{"formula": "Mg2HgCdSe4", "sg": "I-42m", "xc": "DD-r2SCANH with spin-orbit coupling", "excess of the least direct gap over the band gap by DD-r2SCANH [eV]": 0.00}
{"formula": "Hg2Cd2ZnTe5", "sg": "C2", "xc": "r2SCAN+rVV10", "bulk modulus [GPa]": 45}
{"formula": "YbSe2", "sg": "P4/nmm", "xc": "DFT-r2SCAN", "density [g/cm³]": 8.06, "energy above competing phases [meV/atom]": 40, "cohesive energy [eV/atom]": 3.93, "states at Fermi level [per eV per atom]": 1.48}
{"formula": "ScZr4N4", "sg": "I4/m", "xc": "DFT-r2SCAN", "volume [Å³ per atom]": 13.4}